hexagonal GaN, Mn–P complex (Mn_Ga–P_N), charge +1, spin 3/2, about Cs symmetry, nucleus: Ga with 3 N at 1.92 to 1.93 Å and 1 P at 2.25 Å, 3.72 Å from the atom with the most spin, mean of 2 alike by r2SCAN on HSE06 geometries -> quadrupole coupling eQVzz/h of ⁶⁹Ga 10.7 MHz, net spin on the atom (in its Voronoi cell) 0.012 electrons